optB88-vdW//r2SCAN+rVV10 predicts that the reaction Ru(tmm)(CO)3 → Ru(tmm)(CO)2* + CO* (Ru(tmm)(CO)3 = tricarbonyl(trimethylenemethane)ruthenium) at a full inhibitor layer of pyridine (bound by pyridine → C5H4N* + ½ H2; 4.7 per nm²), less one molecule per cell, on bare Cu(111) (1.48 nm² cell) (remark: not checked against measurements; the inhibitors move aside, over an unknown barrier) has a reaction energy (from the separated reactants to the adsorbed products) of 1.16 eV.
r2SCAN meta-GGA gives one extra H2O molecule (intact or dissociated into two OH groups) in low-density a-InGaZnO₄ (4.75 g/cm³) (at a site beside a void where it rests at charge 0 as two hydroxyls, with O bonded to Zn at 2.01 Å, In at 2.29 Å, In at 2.30 Å, and O bonded to Ga at 1.91 Å, In at 2.35 Å, Fermi level at the conduction band minimum, against water vapour) (remark: a learned potential made the glass; not checked against measurements, and a related check on crystals missed; without dispersion; one site in one model) a formation energy (charge 0) of -1.48 eV.
optB88-vdW//r2SCAN+rVV10 predicts that the reaction O-H* + Ru(EtCp)(NC4H4) → O-Ru(EtCp)* + pyrrole (Ru(EtCp)(NC4H4) = (ethylcyclopentadienyl)(pyrrolyl)ruthenium) on a-Ta₂O₅ with a surface OH coverage of 4.7 per nm² (1.27 nm² supercell) (remark: not checked against measurements; one patch of a glass that a learned potential made; the slab has a lower form) has a reaction energy (from the separated reactants to the adsorbed products) of -1.32 eV, a reaction energy (from the separated reactants to the separated products) of -0.22 eV, a reaction energy (from the separated reactants to the separated products, with the surface annealed) of -0.51 eV and a desorption energy of the gaseous product of 1.10 eV.
PBE0-D3(BJ) on r2SCAN+rVV10 geometries predicts that the reaction B-N + H2 → B-H + H-N of one molecule with one B-N bond in amorphous SiBCN with 8% H (modelled as Si28B24N54C8H10) (at one 1.46 Å bond picked as typical, with the attacked B bonded to 2 N and 1 C, and the leaving N to 2 B and 1 Si at angles of 113° and 137° to the bond) (remark: not checked against measurements; the glass is a bond-switching model; this glass's gap and easiest reactions may be those of defects) has an energy of the molecule beside the bond before it reacts (relative to the free gas and the empty glass) of -0.19 eV.
HSE06 hybrid DFT gives Ni_Ga in monoclinic GaAl₇N₈ in Cm (ordered phase of the alloy) (remark: this method missed its lab check) a highest stable charge of 1 e and a lowest stable charge of -2 e.
LC-ωPBE-D3(BJ)/SMD//B3LYP-D4 with no outer waters and a literature proton hydration energy predicts that the acid–base equilibrium [Ti(OH)(H₂O)₅]²⁺ ⇌ H⁺ + [Ti(OH)₂(H₂O)₄]⁺ in aqueous medium (remark: the same calculation in ωB97M-V/SMD missed its lab check; the method's mean absolute error on like measurements is 4.1 log units) has a pKa at 25 °C of 5.2.
r2SCAN+rVV10//rev-vdW-DF2 gives TiCp2 adsorbed on N/Ti-terminated TiN(100) (remark: the same calculation in rev-vdW-DF2 missed its lab check) a formation energy (against Ti(s), CH4(g) and H2(g)) of 10.75 eV.
DFT (PBEsol) predicts that TiO₂ crystallized in the anatase phase ((101) layer, 0% equibiaxial strain, I41/amd monodomain, undistorted anatase axes, constant-strain conditions at 0 K) (remark: the same calculation in r2SCAN+rVV10 missed its lab check) has a mean static permittivity of 51.9, a static permittivity normal to the film of 58.7, a static permittivity along a of 63.1, a static permittivity along b of 63.0 and a static permittivity along c of 29.6.
r2SCAN-D4//ωB97X-D3(BJ) predicts that the gas-phase dissociation GeMe2(OMe)2 → GeMe2(OMe) + OCH3 (remark: not checked against measurements) has a bond dissociation energy at 0 K of 3.76 eV.
r2SCAN+rVV10 predicts that O-deficient, Mg-doped monoclinic ZrO₂ (P21/c), 6.25% of cation sites holding Mg and 3.12% of O sites empty for charge neutrality (epitaxial constraint: polar phase (001), biaxial strain 0%, orientation of lowest energy for this phase, 1 SQS, Zr₃₀Mg₂O₆₂) (remark: not checked against measurements) has a shortest edge of the pseudocubic cell of 5.067 Å, a middle edge of the pseudocubic cell of 5.239 Å and a longest edge of the pseudocubic cell of 5.300 Å.
ωB97M-V//ωB97X-D3(BJ) predicts that the gas-phase dissociative ionization e⁻ + RuMeCl2 → RuMeCl⁺ + Cl + 2 e⁻ (remark: not checked against measurements) has a thermochemical threshold energy at 0 K of 11.77 eV.
r2SCAN+rVV10 predicts that a Se vacancy with added 2 H near the interface of amorphous HfO2 on monolayer WSe2 (within 1L WSe₂, 1.6 Å away from interface no. 1) (remark: one site in one model; not checked against measurements) has a binding energy (positive if bound) relative to 2 separate atoms of interstitial H 0.3 Å into the monolayer WSe2 (Fermi level at the VBM of monolayer WSe2) of -0.96 eV, a binding energy (positive if bound) relative to 2 separate atoms of interstitial H 0.3 Å into the monolayer WSe2 (Fermi level at mid-gap of monolayer WSe2) of -0.17 eV and a binding energy (positive if bound) relative to 2 separate atoms of interstitial H 0.3 Å into the monolayer WSe2 (Fermi level at the CBM of monolayer WSe2) of 0.98 eV.
RPBE gives the asymmetric 83° grain boundary (1 0 -1)/(-3 3 -2) in C11b MoSi2 (remark: not checked against measurements) a grain boundary energy of 1.65 J/m².
B2GP-PLYP-D3(BJ)//ωB97X-D3(BJ) predicts that the gas-phase dissociative electron attachment e⁻ + SiH(OEt) → Si(OEt)⁻ + H (remark: not checked against measurements) has a thermochemical threshold energy at 0 K of 2.71 eV.
ωB97X-D3(BJ) gives gaseous Al(SH)2⁻ (singlet, anion of: bis(sulfanyl)aluminium) a zero-point energy of 0.507 eV, a lowest harmonic wavenumber of 135 cm-1 and a highest harmonic wavenumber of 2752 cm-1.
r2SCAN meta-GGA gives B in bcc Mo at the Σ = 3 symmetric tilt boundary, GB plane (111), rotation axis [11̄0] (one impurity atom per 0.69 nm²) (remark: this method missed its lab check) a segregation energy from an interstitial site in bulk Mo (negative if bound) (most stable site) of -2.84 eV.
B2GP-PLYP-D3(BJ)//ωB97X-D3(BJ) predicts that the gas-phase dissociative electron attachment e⁻ + InMe2Cl → InMe2⁻ + Cl (remark: not checked against measurements) has a thermochemical threshold energy at 0 K of 3.06 eV.
optB88-vdW//r2SCAN+rVV10 predicts that the reaction O-[C3H9Si]* + HfCp2Cl2 → O-Hf(C5H5)2Cl* + [C3H9Si]Cl (HfCp2Cl2 = dichlorobis(cyclopentadienyl)hafnium) at a full inhibitor layer of (dimethylamino)trimethylsilane (bound by SiMe3(NMe2) + H* → SiC3H9* + C2H7N; 2.8 per nm²) on a-SiO₂ with a surface OH coverage of 4.1 per nm² (1.45 nm² supercell) (remark: not checked against measurements; a higher saddle may lie on the way; one patch of a glass that a learned potential made; the slab has a lower form) has a transition-state energy (relative to the separated reactants) of 1.87 eV and an activation barrier (from the adsorbed state) of 2.72 eV.
ωB97M-V//ωB97X-D3(BJ) gives the gas-phase dissociation RhCl3⁺ → RhCl2⁺ + Cl (remark: not checked against measurements; a ground state's spin is unsure) a dissociation energy at 0 K of 1.97 eV.
scalar-relativistic r2SCAN predicts that an isolated neutral Ti–Ga atom pair (lowest-lying state found, taken as positive with the positive pole at Ga) has a dipole moment (2 Å apart) of -2.10 D and a dipole moment (2.2 Å apart) of -2.52 D.
LAK on r2SCAN geometries predicts that a Ga atom (neighbours O at 1.84, 1.86, 1.93, 1.99 and 2.02 Å; nearest metal Ga at 2.80 Å; 3.08 Å from the defect) at interstitial H (charge 0; as unbonded H; nearest metals Ga at 2.4 Å, Ga at 2.7 Å, Ga at 2.8 Å, Ga at 2.9 Å and Ga at 3.0 Å) in Ga₂O₃ in the amorphous phase (remark: a learned potential made the glass; the isotropic part lacks core polarization; this form is never the stable one in HSE06) has an isotropic ⁶⁹Ga hyperfine coupling of -15.0 MHz, a principal ⁶⁹Ga hyperfine value (smallest in size) of -14.0 MHz, a principal ⁶⁹Ga hyperfine value (middle in size) of -15.4 MHz and a principal ⁶⁹Ga hyperfine value (largest in size) of -15.5 MHz.
RPBE predicts that purple plague (AuAl2) in Fm-3m (remark: not checked against measurements) has a product ρλ of resistivity and mean free path (constant mean free path) of 10.3 ×10⁻¹⁶ Ω m².
ωB97M(2)//PBE0-D3(BJ) gives the gas-phase reaction BH2(SiMe3) → BH2 + SiMe3 (remark: not checked against measurements) a bond dissociation enthalpy at 298 K of 363.9 kJ/mol.
B3LYP-D4/C-PCM gives the first transition state in the aqueous oxidation of the Si-Si bond of SiH2(OH)-SiH2PH2 (a cluster model of phosphorus-doped silicon) by peracetic acid (3 further explicit waters, etchant at 1 mol/L, multistep oxidation; at this point: Si-O forms and 2 H transfers) a Si-Si distance (bond to the leaving group) of 2.352 Å, a magnitude of the imaginary frequency of 444 cm-1, a Si-O distance (forming bond) of 2.113 Å and an angle between the forming bond and the bond to the leaving group of 88 degrees.